amorphous 5:1:3 indium-gallium-zinc oxide, In atom (neighbours O at 2.03, 2.10, 2.25 and 2.26 Å; H at 1.85 Å; nearest metal Zn at 3.10 Å; 1.85 Å from the defect) at an O vacancy holding one H (charge +1; as H on metal; the missing O was bonded to 3 In and 1 Zn; nearest metals In at 1.9 Å, In at 2.5 Å, In at 2.5 Å, Zn at 2.6 Å and In at 3.3 Å) | HSE06 ΔSCF on r2SCAN geometries (remark: not checked against measurements; a learned potential made the glass; includes a lasting rearrangement of the glass; without the cell's charged background, about 0.2 eV higher per unit of positive charge) | In 3d chemical shift in binding energy, referenced to the average of all In sites in the defect-free film 0.20 eV
a regular Si-Si bond with added 2 F near the interface of SiO2 on Si(001) (model 2), 1.9 Å into the Si from interface 1 | HISS (remark: one site in one model; a metastable level in HSE06; the defect moves or rebonds away from this site; the same calculation in HSE06 missed its lab check) | defect level (+2/+1) above EV of silicon 1.01 eV
HfO2 (amorphous, 6.7 surface OH per nm²), C atom (bonded to 2 C and N) of intact adsorbed aniline, coverage 0.84 × 10¹⁴ cm⁻² | PBEsol ΔSCF on r2SCAN+rVV10 geometries (remark: its lab check passed, but had no case like this; one small patch, and a learned potential made the glass) | BE(C 1s) relative to E_vac of the surface prior to adsorption (single-line experimental calibration) 290.54 eV
H-capped silicon (100)-(2×1) surface, one H on each atom of the dimers, reaction Si-H* + SiH2I2 → Si-SiH2I* + HI, lateral cell area: 1.18 nm² | optB88-vdW//r2SCAN+rVV10 (remark: not checked against measurements; other bonds change too) | reaction energy from the separated reactants to the adsorbed products 0.06 eV | reaction energy including product desorption, relative to the separated reactants 0.33 eV | product desorption energy 0.27 eV
α-quartz SiO2 [P3221, No. 154], complex of Ge substituting for Si and a native O interstitial, C1-symmetric defect with net charge -2 | RPBE at r2SCAN's lattice | O-Si bond distance at the defect site 1.678 Å
gas-phase reaction e + Zr(GeH3)Cl3 → GeH3⁺ + ZrCl3 + 2e | ωB97M-V//ωB97X-D3(BJ) (remark: not checked against measurements) | reaction threshold energy from thermochemistry at 0 K 10.16 eV
amorphous 1:2:1 indium-gallium-zinc oxide, O atom (bonded to 1 In and 2 Ga at 1.84 to 2.18 Å), melt-quench model no. 2, without defects | HSE06 on r2SCAN geometries (remark: such values missed their lab check; a learned potential made the glass) | ¹⁷O NMR quadrupolar coupling parameter C_Q 5.11 MHz
individual Mn atom on a free-standing 1H-WSe2 membrane with a single-atom W vacancy | r2SCAN+rVV10 (remark: not checked against measurements; leaving the opening costs more) | trans-sheet penetration energy barrier measured from the deepest adsorption or binding site 0.15 eV
cyclo[CCHCHCHCH] on Ru/Si-terminated CsCl-type RuSi(110) | r2SCAN+rVV10//rev-vdW-DF2 (remark: the same calculation in rev-vdW-DF2 missed its lab check) | energy of formation from CH4(g) and H2(g) 6.42 eV
adsorbed Nb atom on the mixed Nb–Si termination of C40-type NbSi2(11-20), bulk-terminated, minimum-surface-energy termination | PBEsol + transition-state theory with r2SCAN vibrations (remark: the same calculation in r2SCAN missed its lab check on pure metals' adatoms; a lower path may exist; may not be converged with the cell's size; this ideal face wouldn't be stable in equilibrium) | log10 of the defect diffusion coefficient along [001] in cm²/s at 300 °C -29.8 | log10 of the surface mass-transport diffusivity δD (cm³/s) at 100 °C along [001], stoichiometric crystal -69.9 | log10 of the surface mass-transport diffusivity δD (cm³/s) at 300 °C along [001], stoichiometric crystal -48.7 | log10 of the surface mass-transport diffusivity δD (cm³/s) at 400 °C along [001], stoichiometric crystal -42.9
non-crystalline InGaZnO4 formed by cooling at 3 kelvin per picosecond, Zn atom (bonded to 4 O; 3.64 Å from the defect) at an O vacancy (charge 0; the missing O was bonded to 2 Ga and 1 Zn; nearest metals Zn at 1.4 Å, Ga at 1.6 Å, Ga at 2.6 Å, Ga at 3.2 Å and Zn at 3.5 Å) | LAK on r2SCAN geometries (remark: such values missed their lab check; a learned potential made the glass) | ⁶⁷Zn C_Q -18.7 MHz
Al(C2H5)3Br adspecies on the Al termination of Al3Ta(110) | r2SCAN+rVV10//rev-vdW-DF2 (remark: the same calculation in rev-vdW-DF2 missed its lab check) | reaction energy to form it from solid aluminum and gaseous HBr, CH4 and H2 2.01 eV
bare Cu(111), reaction [C4H9S]* + Ru(tmm)(CO)3 → [C4H9S]Ru(tmm)(CO)2* + CO (Ru(tmm)(CO)3 = tricarbonyl(trimethylenemethane)ruthenium) at a full inhibitor layer of butanethiol (bound by BuSH → C4H9S* + ½ H2; 6.1 per nm²), less one molecule per cell,, 1.48 nm² cell | r2SCAN+rVV10 (remark: not checked against measurements; a higher saddle may lie on the way; from a constrained structure, not a true saddle) | apparent barrier (transition state vs. separated reactants) 2.38 eV | activation energy Ea referenced to the adsorbed state 2.94 eV
beta-Ga2O3 [C2/m, No. 12], Li substituting for Ga, Ga site type: 4 × O at mean 1.84 Å, spin polarization 1 μB at q = -1 and 0 μB at q = -2, metastable minimum used for q = -2 | r²SCAN (remark: the host also self-traps holes; such barriers missed their lab check, and real ones can be far lower) | ΔEb for h⁺ capture (Marcus), initial charge state -2 0.05 eV
CH3F adsorbate on PtSi(011) with Si termination, indexed with axes b < a < c | rev-vdW-DF2 (remark: this method missed its lab check on binding energies) | harmonic free energy of adsorption at 10 Pa and 200 °C 0.75 eV | harmonic free energy of adsorption at 10 Pa and 300 °C 0.94 eV | harmonic free energy of adsorption at 10 Pa and 400 °C 1.12 eV
an O vacancy in amorphous In-Zn oxide (In:Zn = 1:1), 162-atom sample no. 1 | HISS + transition-state theory with r2SCAN prefactors (remark: a learned potential made the glass; not checked against measurements; corrected for the glass's own relaxation) | defect diffusivity at 100 °C in charge state +2, as log10(D in cm²/s) -18.4 | defect diffusivity at 200 °C in charge state +2, as log10(D in cm²/s) -14.7 | defect diffusivity at 300 °C in charge state +2, as log10(D in cm²/s) -12.3 | defect diffusivity at 400 °C in charge state +2, as log10(D in cm²/s) -10.6
dissociation of gas-phase BH3(NH3) on electron capture into neutral H and a loose fragment complex of overall formula BH2(NH3)⁻ | CCSD(T)//ωB97X-D3(BJ) (remark: not checked against measurements) | reaction threshold energy from thermochemistry at 0 K 2.78 eV
the gas-phase oxygen transfer Rh(acac) + N2O → RhO(acac) + N2, acac: acetylacetonate | ωB97X-D3(BJ) (remark: a ground state's spin is unsure) | entropy of activation at 298 K and 1 bar relative to the separated reactants on the triplet path -156.2 J/(mol K) | ΔZPVE from separated reactants to the transition state on the triplet PES 0.9 kJ mol⁻¹
NH2⁻ + GeH(NH2)2 fragmentation channel in DEA to gaseous GeH(NH2)3 | PBE0-D3(BJ)//ωB97X-D3(BJ) (remark: not checked against measurements) | reaction threshold energy from thermochemistry at 0 K 3.02 eV
aqueous conversion of [Sn(C3H4N2)(H2O)3]²⁺ (distorted seesaw, singlet, ligand bound by 1 ring N, protonated at ring N) to [Sn(C3H4N2)(H2O)2]²⁺ (trigonal pyramidal, singlet, ligand bound by 1 ring N, protonated at ring N), balanced by liquid water; ligand, in any protonation state: pyrazole | LC-ωPBE-D3(BJ)/SMD//B3LYP-D4 with no outer waters (remark: not checked against measurements) | ΔG°(25 °C) 10.3 kJ mol⁻¹
(0001) surface of β-Si3N4 with NH2 and NH coverages of 6.0 and 6.0 nm⁻², surface N atom (bonded to H and Si, and to Si of the adsorbate; donating an H bond to N; level with the adsorbate-free surface's top heavy atom) beside the adsorbed product of the step N-H* + SiH2I2 → N-SiH2I* + HI, coverage 0.67 × 10¹⁴ cm⁻² | r2SCAN+rVV10 (remark: the product may have lower forms) | r(N-H) 1.03 Å | r(N-Si) 1.74 Å | interatomic distance of the N-Si bond (substrate to adsorbate) 1.68 Å | H···N distance as donor D in D–H···N 1.89 Å
gas-phase addition pathway from MoO2I2 + NH3 to Mo(NH2O)(OH)I2 | transition-state theory with Eckart tunneling on PBE0-D3(BJ)//ωB97X-D3(BJ) (remark: not checked against measurements; part of the path wasn't followed, so the barrier may be higher; needs a change of spin, so may be far slower; may be far slower at low pressure) | log10 of the triplet-channel high-pressure limiting rate coefficient in cm³ molecule⁻¹ s⁻¹ at 100 °C -51.1 | log10 of the triplet-channel high-pressure limiting rate coefficient in cm³ molecule⁻¹ s⁻¹ at 200 °C -43.2 | log10 of the triplet-channel high-pressure limiting rate coefficient in cm³ molecule⁻¹ s⁻¹ at 300 °C -38.0 | log10 of the triplet-channel high-pressure limiting rate coefficient in cm³ molecule⁻¹ s⁻¹ at 400 °C -34.3
Pd3Te2 [Cmcm, No. 63], r2SCAN cell and atomic positions, with b > c > a | LAK | (ρ₀λ)_a, constant mean free path 11.7 ×10⁻¹⁶ Ω m² | ρλ along the b axis at constant λ 21.3 ×10⁻¹⁶ Ω m² | resistivity–mean free path product for transport along c, constant-λ approximation 10.3 ×10⁻¹⁶ Ω m² | ρλ (constant λ, from direction-averaged σ) 13.1 ×10⁻¹⁶ Ω m²
polar orthorhombic (Pca21) ZrO2 with Gd on 12.5% of the cation sites and Nb on 12.5% of the cation sites, stress-free, one quasi-random Zr24Gd4Nb4O64 cell, single domain, axis 1 the long one and 3 along the polarization as counted from fluorite | r2SCAN+rVV10 (remark: not checked against measurements) | elastic modulus C44 79 GPa | elastic modulus C55 74 GPa | elastic modulus C66 113 GPa